Simulation summary

formula, symmetry, system, theory, total net spin on lanthanum atoms [electrons], total net spin on manganese atoms [electrons], total net spin on oxygen atoms [electrons]
hexagonal lanthanum(III) oxide, "P-3m1, #164", "manganese substituting for lanthanum (Mn_La), charge +2, spin 1, about C3v symmetry", r2SCAN on HSE06 geometries, 0.02, 1.72, 0.26